Calculated properties

Calculations on an O atom (bonded to 2 In and 2 Zn; 3.90 Å from the defect) at an O vacancy (charge 0; the missing O was bonded to 1 In, 1 Ga and 2 Zn; nearest metals In at 1.7 Å, Ga at 1.7 Å, Zn at 2.4 Å, Zn at 2.8 Å and In at 3.6 Å) in InGaZnO4 with an amorphous structure with HSE06 on r2SCAN geometries (remark: such values missed their lab check; a learned potential made the glass) yield a ¹⁷O QCC (C_Q) of 2.81 MHz.